Simulation summary

O<sub>2</sub> adsorbed on Ge(111)-(1×1)-H with monolayer H termination of the top Ge atoms, coverage 0.80 per nm², intact / r2SCAN+rVV10 (remark: at best metastable, as a reacted form is lower in r2SCAN+rVV10) / shortest nonbonded distance from adsorbate O to surface H: 2.95 Å / largest change in O-O bond length on adsorption: 0.001 Å